Simulation summary

[PBEsol ΔSCF on r2SCAN+rVV10 geometries] clean Co(0001), surface Co atom (bonded to 9 Co, and to Ru of the adsorbate; level with the adsorbate-free surface's top heavy atom; one of 3 alike) beside intact adsorbed RuCp2, surface concentration Γ = 1.19 nm⁻² (remark: its lab check passed, but had no case like this; partly dissociated, with a bond stretched by over 18%; at best metastable, as a reacted form is lower; about the mean of a spin-split line): Co 2p3/2 BE shift from the substrate signal = -0.05 eV